DD-RSH-CAM gives Al replacing Si in zircon-type HfSiO4 (remark: a lower state may be missing; the carriers may be the host's own; a charge may not be stable; a further charge may be stable; this method missed its lab check) a maximum stable charge state of 1 e.
DD-RSH-CAM gives Zn replacing Cd in zinc-blende CdS (remark: a charge may not be stable; a further charge may be stable) a maximum stable charge state of 2 e and a q_min (lowest stable charge state) of 0.00 e.
DD-RSH-CAM predicts that W replacing Ta in B-Ta2O5 has a maximum stable charge state of 1 e.
DD-RSH-CAM gives a Mg interstitial in alpha-Ga2O3 (remark: a further charge may be stable; a lower state may be missing; this method missed its lab check) a maximum stable charge state of 2 e and a q_min (lowest stable charge state) of 0.00 e.